Calculated properties

| Compound | Symmetry | System | Functional | Remark | Result |
|---|---|---|---|---|---|
| the aqueous cleavage of the Si-N bond of Si(OH)3-N(SiH3)2 (a cluster model of silicon nitride) by water (helped by F⁻) | - | 3 further explicit waters, etchant at 1 mol/L, direct path with no adduct | ωB97M-V/SMD//B3LYP-D4 | this method missed its lab check; ωB97M-V's Si-N barriers are far below those from measured etch rates | gas-phase electronic contribution to the activation free energy at 25 °C -43.3 kJ mol⁻¹; implicit solvation term in ΔG‡ (25 °C) 70.8 kJ mol⁻¹; ΔZPE‡ at 25 °C 6.8 kJ mol⁻¹; thermal enthalpy contribution to the Gibbs free energy of activation at 25 °C -5.2 kJ mol⁻¹; −TΔS‡ at 25 °C 66.6 kJ mol⁻¹ |
| a free-standing (110) film of 6 cation layers cut from tetragonal (P42/nmc) ZrO2 | - | indexed on a 3.6 × 3.6 × 5.2 Å cell, 1×2 cell, bare, held to its symmetry | r2SCAN+rVV10 | not checked against measurements; keeps its phase only while its symmetry is held | cation-plane spacing d(1–2), numbered from the outermost plane, mean of top and bottom 2.456 angstrom; cation-plane spacing d(2–3), numbered from the outermost plane, mean of top and bottom 2.598 angstrom; cation-plane spacing d(3–4), numbered from the outermost plane, mean of top and bottom 2.541 angstrom |
| Hf(NEt2)4 adsorbed on bare W(110) | - | adsorbed without dissociation, 0.67/nm² | rev-vdW-DF2 | the same calculation in r2SCAN+rVV10 missed its lab check | adsorption energy, negative when adsorption is favourable -2.61 eV |
| amorphous InGaZnO4 | - | O atom (bonded to 2 In and 1 Ga; to 3 In and 1 Ga without the defect; 3.23 Å from the defect) at an O vacancy holding two H (charge +2; as one H on metal and a hydroxyl; the missing O was bonded to 2 Ga and 1 Zn; nearest metals Ga at 1.8 Å, Ga at 1.9 Å, Zn at 2.5 Å, Zn at 3.9 Å and Ga at 3.9 Å) | r2SCAN meta-GGA | such values missed their lab check; a learned potential made the glass | nuclear quadrupole coupling constant C_Q of ¹⁷O 4.62 MHz; EFG tensor asymmetry 0.31 |
| one Au atom on free-standing pristine monolayer 1H-MoTe2 | - | - | RPBE on r2SCAN+rVV10 geometries | not checked against measurements | penetration barrier through the sheet from the landing site 2.45 eV |
| interstitial H in amorphous In-Ga-Zn-O with an In:Ga:Zn atomic ratio of 2:3:1 | - | 174-atom cell, configuration 3, Fermi energy at the conduction band edge, ½H$_{2}$ reference | HSE06 hybrid DFT | a learned potential made the glass; not checked against measurements; the trap may ionise in a larger cell | formation energy at the energetically preferred site for a hydroxyl beside a pair of trapped electrons, net charge -1 -0.08 eV |
| dried amorphous SiO$_{2}$ surface with strained, exposed Si and a free OH density of 1.4 nm⁻² | - | C atom (bonded to 2 H and 2 C; C-C 1.53 Å; one of 2 alike) of intact adsorbed HexSH, coverage = 0.69/nm2 | PBEsol ΔSCF on r2SCAN+rVV10 geometries | its lab check passed, but had no case like this; one small patch, and a learned potential made the glass; the surface is metastable, as it has a lower form | C 1s binding energy (referenced to the vacuum level of the adsorbate-free surface, calibrated to one measured line) 290.78 eV |
| (111) facet of NiSi, Ni/Si-terminated, with adsorbed CH$_{3}$O | - | slab cell with a surface area of 1.16 nm² | r2SCAN+rVV10//rev-vdW-DF2 | not checked against measurements | average formation energy per adsorbate at a coverage of 0.9 nm⁻², relative to gas-phase CH$_{4}$, H$_{2}$O and H$_{2}$ -0.44 eV; average formation energy per adsorbate at a coverage of 2.6 nm⁻², relative to gas-phase CH$_{4}$, H$_{2}$O and H$_{2}$ -0.44 eV; average formation energy per adsorbate at a coverage of 4.3 nm⁻², relative to gas-phase CH$_{4}$, H$_{2}$O and H$_{2}$ -0.25 eV; average formation energy per adsorbate at a coverage of 5.2 nm⁻², relative to gas-phase CH$_{4}$, H$_{2}$O and H$_{2}$ -0.22 eV; average formation energy per adsorbate at a coverage of 7.8 nm⁻², relative to gas-phase CH$_{4}$, H$_{2}$O and H$_{2}$ 0.01 eV |
| adlayer of MoCp on Si-terminated Mo3Si(110) | - | slab cell with a surface area of 2.03 nm² | optB88-vdW//rev-vdW-DF2 | not checked against measurements | integral formation energy per adsorbate at 0.5 nm⁻², Mo(s)/CH$_{4}$(g)/H$_{2}$(g) references 4.25 eV; integral formation energy per adsorbate at 1.0 nm⁻², Mo(s)/CH$_{4}$(g)/H$_{2}$(g) references 4.28 eV; integral formation energy per adsorbate at 1.5 nm⁻², Mo(s)/CH$_{4}$(g)/H$_{2}$(g) references 4.31 eV; integral formation energy per adsorbate at 2.0 nm⁻², Mo(s)/CH$_{4}$(g)/H$_{2}$(g) references 4.31 eV; integral formation energy per adsorbate at 3.0 nm⁻², Mo(s)/CH$_{4}$(g)/H$_{2}$(g) references 4.58 eV; integral formation energy per adsorbate at 3.4 nm⁻², Mo(s)/CH$_{4}$(g)/H$_{2}$(g) references 4.74 eV |
| the gas-phase ligand exchange SiF4 + SiH3N(CH3)2 → SiF3N(CH3)2 + SiH3F | - | - | ωB97X-D3(BJ) | - | newly formed Si–N bond distance in product 1 1.67 angstrom; Si–N Mayer bond order in the first product (new bond) 1.26; Hirshfeld partial charge on the Si atom of the first product 0.60 e; r_Si–F (new bond in product 2) 1.61 angstrom; Mayer bond order between the newly bonded Si and F atoms in the second product 1.06; Hirshfeld (stockholder) charge on the second product's Si atom 0.43 e |
| diamond cubic Si | Fd-3m | C on Si's site next to interstitial F, charge +1, C1 but nearly Cs symmetry, local vibrational mode: the 3rd highest of 4, mainly a stretch of Si-F | PBEsol at r2SCAN's lattice | - | ω$_{harm}$ (64-site cell, 1 k-point) 548 cm-1 |
| monoclinic HfO$_{2}$ | P2$_{1}$/c | oxygen vacancies, threefold O site, neutral, 1e20 defects/cm³, 300 K, relaxation-time approximation | PBEsol (partly with r2SCAN force constants) + T-matrix and Boltzmann transport | the same calculation in r2SCAN missed its lab check; the host's anharmonic force constants fit less well than usual; a lower structure may have been missed; this charge state may not be the stable one | frequency up to which the spectral thermal conductivity integrates to 50% of κ$_{lat}$ 2.2 THz; phonon mean free path (MFP) at which cumulative κ reaches 50% of the total 38 nm |